First-principles data

[HSE06 ΔSCF on r²SCAN+rVV10 geometries] amorphous HfO2 with a surface fluorine density of 6.7 nm⁻², surface Hf atom (bonded to 6 O, and to F of the adsorbate; 3.8 Å below the adsorbate-free surface's top heavy atom; one of 2 alike) beside reacted NF3 (split into NO (with O from the slab, with no bond to the surface) and 3 × F (on Hf)), θ = 0.84 nm⁻² (remark: its lab check passed, but had no case like this; one small patch, and a learned potential made the glass; the surface is metastable, as it has a lower form; other products may be lower; less sure for a transition metal in a compound): hafnium 4f7/2 core-electron binding energy shift (ΔCEBE) from the same level in the substrate = 0.60 eV